Calculated properties

compound, space group, case, theory, vacuum work function [eV]
ScRu₃Sn₂ intermetallic, P3̄m1, "(101̄0) surface, film thickness 11.7 Å", BLYP, 3.33